Simulation summary

Lu4CS3 (space group I4/mmm) | WC | electronic density of states near the Fermi level (within about 0.2 eV): 0.281 states/eV per atom